Compound	Space group	System	Functional	Minimum optical phonon frequency ω_min at the Γ point (imaginary modes negative) [cm-1]
SiGe7	P-43m	+2% biaxial strain in the (110) plane	GFN1-xTB (tight binding)	65.91
zirconium disulfide	P42/nmc	-	DFT-r2SCAN	-72.36
Cd2SSe	R3m	-3% biaxial strain in the (0001) plane	DFT-PBEsol	34.39
Mg4SeTe3	P3m1	-	SevenNet-l3i5 (machine-learned potential)	32.36